Within SevenNet-0 (machine-learned potential), K2BiNbO6 in P4/mmm is found to have a volume of 14.4 Å³/atom.